{"formula": "TiSSe", "sg": "#156", "xc": "DFT-LDA", "density of states within about 0.2 eV of the Fermi level [states/eV per atom]": 0.270, "mean Fermi velocity [10⁵ m/s]": 3.711}
{"formula": "Ti4CN3", "sg": "#47", "case": "under an applied pressure of 9 GPa", "xc": "GFN1-xTB (tight binding)", "volume [Å³/atom]": 9.1}